Simulation summary

Crystal, Symmetry, Theory, Volume [Å³ per atom]
Hg₄Zn₃Cd₃S₆Te₄, "Cm, monoclinic", DFT (PBEsol), 26.6